compound & symmetry & system & functional & DOS near EF (about ±0.4 eV) [states/eV per atom] \\
\hline
tetragonal YBa2Cu3O6 & P4/mmm & C_O center (6-fold site), with 16.7% carbon & r²SCAN & 0.361 \\